{"formula": "Σ = 5 (210) symmetric tilt boundary about [001] in fcc copper decorated with substitutional scandium", "case": "1 Sc/(0.14 nm² GB), tension ⊥ GB, T = 0 K, fixed lateral cell, 30-site bicrystal, min. width 3.6 Å, GB–GB distance 12 Å, ε vs. clean bicrystal length, tension > 0", "xc": "r2SCAN", "remark": "not fully relaxed; a rearranged structure's, as it has already given way in part", "σ_n at ε = 30% [GPa]": 7.2}